Simulation summary

| Compound | Space group | Functional | Remark | Result |
|---|---|---|---|---|
| tetragonal CrAl8 | I4/mmm | PBEsol+DMFT | - | calculated energy gap 0.0 eV |
| tetragonal TaWCo4Al2 | P4/mmm | HSE06 | doubtful: it includes the strain energy of another functional's geometry | formation energy -0.4 eV per atom |